Simulation summary

## NiSb(10-10)/GeAsSe(001)
r²SCAN+rVV10 results
d_min (film–substrate): 3.30 angstrom
interface dipole: 0.13 eV

## CdTe(110)/HgCdTe2(100) [zincblende (110)], coincidence cell 2
r²SCAN+rVV10 with dielectric-dependent hybrid r²SCAN band edges results
remark: not checked against measurements
valence band offset (CdTe relative to HgCdTe2): -0.35 eV
conduction band offset (CdTe relative to HgCdTe2): 0.77 eV